compound	symmetry	system	functional	remark	ω_max(Γ) [cm^-1]
ordered In0.25Al0.75Sb	P3m1, No. 156	(11-20) plane strained biaxially by +1%	r²SCAN	without LO-TO splitting	319
Ta2VMnCo2	C2/m	-	MACE-MPA-0 (machine-learned potential)	without LO-TO splitting	257